DFT results

r2SCAN run on rock-salt ZrO (Fm-3m), no spin finished: D_calc = 7.44 g cm⁻³, atomization energy per atom = 6.69 eV atom⁻¹, density of states at the Fermi level = 0.445 per eV per atom
r2SCAN run on Zr15WSi16 (zirconium tungsten silicide) (No. 8) finished: D_calc = 5.98 g cm⁻³, energy relative to competing phases = 37 meV atom⁻¹, atomization energy per atom = 6.15 eV atom⁻¹, density of states at the Fermi level = 0.30 per eV per atom
r2SCAN run on MgAs2 (magnesium arsenide) (No. 98) finished: D_calc = 3.98 g cm⁻³, energy relative to competing phases = 46 meV atom⁻¹, atomization energy per atom = 2.91 eV atom⁻¹
r2SCAN run on Ca2CuGe (calcium copper germanide) (No. 11) finished: D_calc = 3.69 g cm⁻³, energy relative to competing phases = 93 meV atom⁻¹, atomization energy per atom = 3.44 eV atom⁻¹, density of states at the Fermi level = 0.59 per eV per atom
r2SCAN run on LaPd12B6 (lanthanum palladium boride) (No. 36) finished: D_calc = 9.58 g cm⁻³, energy relative to competing phases = 69 meV atom⁻¹, atomization energy per atom = 5.09 eV atom⁻¹, density of states at the Fermi level = 0.31 per eV per atom
r2SCAN run on CuAuAl2O4 (copper gold aluminum oxide) (No. 187) finished: D_calc = 7.46 g cm⁻³, energy relative to competing phases = 77 meV atom⁻¹, atomization energy per atom = 5.42 eV atom⁻¹
r2SCAN run on Pu3InN (plutonium indium nitride) (No. 221) finished: D_calc = 12.32 g cm⁻³, energy relative to competing phases = -20 meV atom⁻¹, atomization energy per atom = 4.27 eV atom⁻¹, density of states at the Fermi level = 1.36 per eV per atom
r2SCAN run on Ta-Rh-Ga compound Ta2Rh5Ga (No. 55) finished: D_calc = 13.50 g cm⁻³, energy relative to competing phases = -31 meV atom⁻¹, atomization energy per atom = 6.46 eV atom⁻¹, density of states at the Fermi level = 0.13 per eV per atom